Calculated properties

Rh3InBi2 in P-6c2, (10-11) surface by r2SCAN+rVV10 => surface energy 1.25 J/m2
CdHg₂AgLiTe₄(101) in P4̄2m, #111 by r2SCAN+rVV10 => surface energy 0.34 J/m2
Sn₂Tl₂TeS₄(021) in C2/c, #15 by r2SCAN+rVV10 => surface energy 0.35 J/m2
In₃ZnN₄(221) in P4̄3m, #215 by r2SCAN+rVV10 => surface energy 1.64 J/m2
Al₃Re₄(001) in I4/mmm, #139 by r2SCAN => surface energy 2.23 J/m2
CuBS₂(010) in Pna2₁, #33 by r2SCAN => surface energy 0.34 J/m2
Ni₆CuO₁₂(112) in I4₁/amd, #141 by r2SCAN => surface energy 1.19 J/m2
AcLaO₂Te(110) in I4mm, #107 by r2SCAN+rVV10 => surface energy 1.24 J/m2
ZrHfC(101) in C2/m, #12 by r2SCAN => surface energy 1.88 J/m2
KTeO₃(100) in I4, #79 by r2SCAN => surface energy 0.35 J/m2
TaAu₂CuTe₄(101̄0) in P3₁, #144 by r2SCAN (remark: may be polar) => surface energy 0.47 J/m2
W₃Ti(123̄8) in R3̄m, #166 by r2SCAN => surface energy 3.34 J/m2
AlGa₃N₄(110) in Pmn2₁, #31 by r2SCAN => surface energy 1.98 J/m2
MoLu₂O₆(013) in P2/c, #13 by r2SCAN+U => surface energy 0.92 J/m2
Mn4FeAs4 in I4/m, (210) surface by r2SCAN => surface energy 0.58 J/m2
LaPt4Cu in P-6m2, (10-10) surface by r2SCAN => surface energy 1.63 J/m2
GeBrF(120) in Pna2₁, #33 by r2SCAN => surface energy 0.12 J/m2
BiMn₂Sr₂SbH₂(103) in P4mm, #99 by r2SCAN (remark: may be polar) => surface energy 0.71 J/m2
Ti₇La₄Pb₄O₂₄(101) in I4/mmm, #139 by r2SCAN => surface energy 0.99 J/m2
Au₄BaK(112̄4) in P6/mmm, #191 by r2SCAN => surface energy 0.50 J/m2
Al₃InAs₄(110) in P4̄3m, #215 by r2SCAN+rVV10 => surface energy 0.90 J/m2
GaZn₂AgTe₄(110) in I4̄2m, #121 by r2SCAN => surface energy 0.30 J/m2
Sn₂In₃Au₃Pt₂Zr₅(010) in Imm2, #44 by r2SCAN => surface energy 1.81 J/m2
Al₄Na₁₁KF₂₄(0001) in R3, #146 by r2SCAN (remark: may be polar) => surface energy 0.91 J/m2